{"compound": "Ta2MnCu3Rb6Se4S8", "space_group": "Fddd", "system": "temperature: 300", "method": "Boltzmann equation in PET-OMat, on a structure that the potential relaxed and DFT didn't", "remark": "without scattering by spins", "phononic thermal conductivity κ_ph parallel to the crystallographic b axis at 300 K from the BTE with a machine learning potential (MLP) [W m⁻¹ K⁻¹]": 0.25, "c-axis lattice thermal conductivity at 300 K from the Boltzmann transport equation with a machine-learned potential [W m⁻¹ K⁻¹]": 0.22}
{"compound": "Al4HfC4", "space_group": "P-3m1", "system": "temperature: 300", "method": "Boltzmann equation in PET-MAD, on a structure that the potential relaxed and DFT didn't", "remark": "without scattering by electrons", "phononic thermal conductivity κ_ph parallel to the crystallographic b axis at 300 K from the BTE with a machine learning potential (MLP) [W m⁻¹ K⁻¹]": 32.55, "c-axis lattice thermal conductivity at 300 K from the Boltzmann transport equation with a machine-learned potential [W m⁻¹ K⁻¹]": 7.49}